Calculated properties

| Formula | Symmetry | Method | Remark | Magnetization M [μB per atom] |
|---|---|---|---|---|
| beta-dinickel diphosphate | - | r²SCAN+U+rVV10 | - | 0.0 |
| Pt<sub>5</sub>Cu<sub>4</sub> | I4/mmm, no. 139 | r2SCAN | - | 0.0 |
| Li5PS | P63/mmc | r2SCAN | - | 0.0 |
| MnAl<sub>3</sub> | P-1, no. 2 | r2SCAN | - | 0.0 |
| TaSe<sub>5</sub> | Cmcm, no. 63 | rev-vdW-DF2 | - | 0.0 |
| Sc<sub>2</sub>IrO<sub>6</sub> | P321, no. 150 | r2SCAN | - | 0.0 |
| KAgSe | P4/nmm | r²SCAN+rVV10 | - | 0.0 |
| Ti2VO4 | Fdd2 | r²SCANh | - | 0.1 |
| K3Ir2H9 | P63/mmc | r2SCAN | - | 0.0 |
| Sc<sub>4</sub>GaTe<sub>3</sub> | P2/c, no. 13 | r2SCAN | - | 0.0 |
| MoNi<sub>4</sub>As<sub>2</sub> | P4<sub>2</sub>/mnm, no. 136 | r2SCAN | - | 0.0 |
| MgTi<sub>4</sub>N<sub>5</sub> | Immm, no. 71 | r2SCAN | - | 0.0 |
| barium trisulfide | P-42<sub>1</sub>m, no. 113 | r2SCAN | - | 0.0 |
| rutile zinc(II) fluoride | - | r2SCAN | - | 0.0 |
| AgScSe<sub>2</sub> | P-3m1, no. 164 | HSE06+D3 | - | 0.0 |
| Mg2GeO4 | P-3m1 | r2SCAN | - | 0.0 |
| Y4AuAl12 | Im-3m | r2SCAN | - | 0.0 |
| AlTiTaO<sub>6</sub> | Pc, no. 7 | r2SCAN | - | 0.0 |
| NaC<sub>2</sub>H<sub>3</sub>N<sub>4</sub>·2H<sub>2</sub>O | P-1, no. 2 | r²SCAN+rVV10 | - | 0.0 |
| half-Heusler ScNiBi | F-43m | r²SCAN+rVV10 | - | 0.0 |
| Ce<sub>2</sub>Ru<sub>2</sub>Pb | Cmmm, no. 65 | r2SCAN | - | 0.0 |
| Gd2W4O15 | P21/c | r²SCAN+U | the magnetic order is undecided | 0.0 |
| Y<sub>11</sub>Rh<sub>4</sub>In<sub>9</sub> | Cmmm, no. 65 | r2SCAN | - | 0.0 |
| La<sub>2</sub>SnSe<sub>5</sub> | Pbam, no. 55 | HSEsol | - | 0.0 |